DFT results

With DFT (PBE), we obtain for C4Hf3Zr (space group Pm-3m, No. 221) (remark: doubtful: it includes the strain energy of another functional's geometry) a ΔH_mix relative to HfC (Fm-3m) and ZrC (Fm-3m) of 1.969 meV/atom.

Calculations on C2HfZr (space group P4/mmm, No. 123) with r²SCAN+rVV10 (remark: doubtful: it includes the strain energy of another functional's geometry) yield a ΔH_mix relative to HfC (Fm-3m) and ZrC (Fm-3m) of 5.992 meV/atom.